Computed values

With r2SCAN, we obtain for tin zinc oxide (SnZnO2) (P4mm) (remark: doubtful) a hole mass (harmonic mean over directions) of 1.094 m_e.
With PBE+D3(BJ), we obtain for CaMgPBr (R3m) a hole mass (harmonic mean over directions) of 0.567 m_e.
With WC, we obtain for cubic cesium tin bromide (-2% uniaxial strain along [110]) a hole mass (harmonic mean over directions) of 0.057 m_e.
With PBE, we obtain for K4Na4SiGe3As8 (C2) (-3.6% biaxial strain in the (001) plane, other dimensions held) (remark: doubtful) a hole mass (harmonic mean over directions) of 1.086 m_e.
With LDA, we obtain for Zr3SiO8 (Amm2) (remark: doubtful) a hole mass (harmonic mean over directions) of 2.078 m_e.
Calculations on Ba2ZrGeO6 (Amm2) (on the lattice of Pb2ZrGeO6) with PBEsol yield a hole mass (harmonic mean over directions) of 1.825 m_e, a shear modulus (Hill average) of 76.94 GPa, a Young's modulus (Hill average) of 193.1 GPa, a Poisson's ratio (Hill average) of 0.255 and a longitudinal speed of sound in a polycrystal of 5.961 km/s.
Calculations on beta-silicon nitride with PBE yield a hole mass (harmonic mean over directions) of 1.036 m_e.
Calculations on scandium indium aluminum nitride (ScInAlN3) (P3m1) with MS2 yield a hole mass (harmonic mean over directions) of 0.700 m_e.
With PBEsol, we obtain for BaSrNBr (R3m) (remark: doubtful) a hole mass (harmonic mean over directions) of 6.121 m_e.
Calculations on zinc-blende AlAs (F-43m) (+0.75% uniaxial strain along [111]) with PBEsol yield a hole mass (harmonic mean over directions) of 0.231 m_e, an energy relative to the unstrained cell of 0.478 meV/atom and a uniaxial stress, positive in tension of 0.932 GPa.
With PBE+D3(BJ), we obtain for CdI2-type magnesium iodide (P-3m1) (+2% biaxial strain in the (0001) plane, other dimensions held) a hole mass (harmonic mean over directions) of 0.638 m_e, an energy relative to the unstrained cell of 4.887 meV/atom and a mean in-plane stress, positive in tension of 1.147 GPa.
Calculations on cotunnite (PbCl2) (Pnma) (+1.5% biaxial strain in the (001) plane) with PBEsol yield a hole mass (harmonic mean over directions) of 3.608 m_e, an energy relative to the unstrained cell of 1.679 meV/atom and a mean in-plane stress, positive in tension of 0.766 GPa.
Calculations on barium strontium hafnium oxide (Ba2SrHf3O9) (Cmmm) with vdW-DF-cx (remark: doubtful) yield a hole mass (harmonic mean over directions) of 1.216 m_e.
With r2SCAN, we obtain for barium strontium tin oxide (BaSr2Sn3O9) (P4/mmm) (remark: doubtful) a hole mass (harmonic mean over directions) of 1.475 m_e.
With revPBE, we obtain for AgTaO3 (Pm-3m) (-3% biaxial strain in the (001) plane) a hole mass (harmonic mean over directions) of 0.841 m_e.
With PBE, we obtain for Li2CuI3 (P-3m1) a hole mass (harmonic mean over directions) of 0.951 m_e.
Calculations on moschelite (HgI) (I4/mmm) (at 1 GPa) with LDA (VWN) yield a hole mass (harmonic mean over directions) of 0.435 m_e.
Calculations on Zn3Se2Te (Imm2) with PBE yield a hole mass (harmonic mean over directions) of 0.201 m_e.
Calculations on lithium tellurite (Cc) (-1% biaxial strain in the (100) plane) with mBJ (remark: doubtful) yield a hole mass (harmonic mean over directions) of 2.019 m_e.
With PBE, we obtain for strontium magnesium cadmium hydride (SrMg2CdH8) (P-3m1) (remark: doubtful) a hole mass (harmonic mean over directions) of 1.659 m_e.
With PBEsol, we obtain for cesium thorium fluoride (Cs2ThF6) (P-62m) (remark: doubtful) a hole mass (harmonic mean over directions) of 8.459 m_e.
With r2SCAN, we obtain for α-quartz silica (remark: doubtful) a hole mass (harmonic mean over directions) of 3.485 m_e.
Calculations on tetragonal PbTiO3 (P4mm) (at 16 GPa) with PBEsol yield a hole mass (harmonic mean over directions) of 0.404 m_e.
Calculations on WCrO6 (P21/m) (+3% biaxial strain in the (001) plane) with LDA yield a hole mass (harmonic mean over directions) of 1.925 m_e.
Calculations on GeSi2N4 (Pm) with PBEsol yield a hole mass (harmonic mean over directions) of 1.132 m_e.
With PBE, we obtain for La4Y2O9 (C2/m) (+1% biaxial strain in the (001) plane) (remark: doubtful) a hole mass (harmonic mean over directions) of 1.476 m_e.
With PBEsol, we obtain for Zn2SSe (P3m1) (-3.6% biaxial strain in the (0001) plane, other dimensions held) a hole mass (harmonic mean over directions) of 0.320 m_e and a mean in-plane stress, positive in tension of -7.143 GPa.
With GLLB-SC, we obtain for InGaO3 (Cm) (remark: doubtful) a hole mass (harmonic mean over directions) of 3.331 m_e.
With SCAN, we obtain for HfGeTi2O8 (Pmm2) (-3% biaxial strain in the (001) plane) a hole mass (harmonic mean over directions) of 2.338 m_e.
With AM05, we obtain for scandium gallium nitride (Sc5GaN6) (P-6m2) a hole mass (harmonic mean over directions) of 0.305 m_e.
With PBEsol, we obtain for Cd2SSe (P3m1) a hole mass (harmonic mean over directions) of 0.230 m_e.
Calculations on Ga2SeS (P63mc) (-0.75% biaxial strain in the (0001) plane) with PBE+D3(BJ) yield a hole mass (harmonic mean over directions) of 0.338 m_e, an energy relative to the unstrained cell of 1.185 meV/atom and a mean in-plane stress, positive in tension of -0.924 GPa.